Crystal, Space group, Case, Method, Minimum Nb–O interatomic distance in charge state +3 [angstrom], off-center displacement of Nb (charge state +3) [angstrom], Minimum Nb–O interatomic distance in charge state +2 [angstrom], off-center displacement of Nb (charge state +2) [angstrom], Minimum Nb–O interatomic distance in charge state +1 [angstrom], off-center displacement of Nb (charge state +1) [angstrom]
MgAl2O4 spinel, Fd-3m, Nb on Mg's site, DD-RSH-CAM, 1.82, 0.00, 1.91, 0.00, 2.01, 0.00